## monoclinic Na3U2TiN6 in C2/m
DFT (r2SCAN) results
bulk modulus: 111 GPa

## monoclinic Sr2Cu2Cl7 in C2/m
r2SCAN+rVV10 shifted to the HSE06 gap results
refractive index at long wavelengths: 2.05
electronic permittivity: 4.21
refractive index at 589 nm: 1.20
birefringence at long wavelengths: 0.791
birefringence at 589 nm: 1.748
onset of direct absorption at 1 per μm: 1.13 eV